Simulation summary

When InSnSb (R3m) is calculated with LAK (remark: doubtful: it includes the strain energy of another functional's geometry), the heat of formation is 0.08 eV/atom.
We ran DFT-PBEsol on SrCoHgGa2 (P4/mmm) and found that its mean atomic volume is 20.9 Å3/atom.